HSE06 run on Hg2 Mg1 Se3 (Imm2), (100) surface plane, terminated by Hg2 Mg1 Se3 over Hg2 Mg1 Se3, from the bulk band edges finished: EA = 5.11 eV
r²SCAN run on Sr(OH)2 (Pnma), (100) surface, ending in H over H and O, from the bulk band edges finished: EA = 0.41 eV
HSE06 run on Ca1 O4 Ru1 (Pbcn), (111) surface plane, terminated by a half layer of O over O, a half layer of O and 2 O, from the bulk band edges finished: EA = 5.18 eV
r2SCAN+rVV10 run on Ca2 P2 Sr1 (P3̄m1), (0001) surface plane, terminated by Ca over P, from the bulk band edges finished: EA = 1.08 eV
HSE06 run on In2W3O12 (Pbcn), (100) surface, ending in O over O and WO, from the bulk band edges finished: EA = 3.44 eV
r2SCAN+U run on B2 Cr1 Ga1 O6 (R3̄), (112̄0) surface plane, terminated by O over 2 O, from the bulk band edges finished: EA = 4.02 eV
r²SCAN run on F6 Sr1 Zr1 (Cmme), (111) surface plane, terminated by F over F and ZrF, from the bulk band edges finished: EA = 2.26 eV
r²SCAN run on ordered Ba₀.₅Sr₀.₅Nb₂O₆ (P4/mmm), (211) surface plane, terminated by a half layer of O over 2 Nb, from the bulk band edges finished: EA = 4.84 eV
HSE06 run on CaCuAs (P63/mmc), (10-11) surface, ending in half a plane of Ca over Cu, from the bulk band edges finished: EA = 1.91 eV
HSE06 run on C₄H₆Mn₂O₆ (P2₁/c), (010) surface plane, terminated by H₂O over O, from the bulk band edges finished: EA = 0.91 eV
r²SCAN run on Cu1 K1 S4 Tb2 (Cmcm), (011) surface plane, terminated by Cu over S and S, from the bulk band edges (remark: 4f levels left out) finished: EA = 3.89 eV
HSE06 run on ordered SrTe₀.₂Se₀.₈ (I4/m), (001) surface plane, terminated by Sr₅TeSe₄ over Sr₅TeSe₄, from the bulk band edges finished: EA = 2.12 eV
r²SCAN run on Co5 Sb5 V4 (I4̄), (312) surface plane, terminated by Co over V₄Co₃Sb₄, from the bulk band edges finished: EA = 3.91 eV
r²SCAN run on Cs4B9S9 (P-1), (001) surface, ending in Cs over S and Cs, from the bulk band edges finished: EA = 1.17 eV
r²SCAN run on AgAlSeS (I212121), (011) surface, ending in S over Al, from the bulk band edges finished: EA = 4.18 eV
HSE06 run on matsubaraite (Sr₄Ti₅Si₄O₂₂) (C2/m), (201̄) surface plane, terminated by a half layer of O over TiO₂, from the bulk band edges finished: EA = 4.95 eV
HSE06 run on O5 V2 (C2/m), (311) surface plane, terminated by O over V and O, from the bulk band edges finished: EA = 6.12 eV [observed: O5 V2 (Pmmn): electron affinity = 6.46 eV]
r2SCAN+U run on Co1 Ge2 O7 Sr2 (P4̄2₁m), (110) surface plane, terminated by GeO over 2 O, from the bulk band edges finished: EA = 2.76 eV
HSE06 run on Br4 Cs2 I2 Pd1 (I4/mmm), (101) surface plane, terminated by a half layer of I over Cs, from the bulk band edges finished: EA = 4.93 eV
r²SCAN run on As2 Mn2 Sr1 (I4/mmm), (103) surface plane, terminated by Mn over As, from the bulk band edges finished: EA = 3.18 eV
HSE06 run on Al1 Ba1 La1 O4 (P2₁2₁2₁), (010) surface plane, terminated by a half layer of La₂O₂ over BaO, pattern: 1 of 2 that end so, from the bulk band edges finished: EA = -1.10 eV
HSE06 run on Ag3 F12 Sb1 (P1̄), (110) surface plane, terminated by F over F and 2 F, from the bulk band edges finished: EA = 7.61 eV
r²SCAN run on Cu3 Nb1 S3 Se1 (R3m), (112̄0) surface plane, terminated by a half layer of Cu₂S₂ over CuNbSeS, from the bulk band edges finished: EA = 3.20 eV
r²SCAN run on Ge1 K1 N1 O1 (Pca2₁), (120) surface plane, terminated by K (out of KGe) over O, N, Ge (out of KGe) and K, from the bulk band edges finished: EA = 0.64 eV